Crystal	Space group	Case	Method	Remark	Result
mohite (Cu2SnS3)	-	(010) face, 5.7 Å slab	HSE06 hybrid DFT	-	calculated band gap 0.77 eV
Sr3BPO3	P63/mmc	S substituting for P, 12.5% S	DFT (PBEsol)	doubtful: the moment doesn't fit the electron count, so bands are partly filled on this k-mesh	total magnetization of the cell 0.500 μB; max. atomic spin moment ms 0.008 μB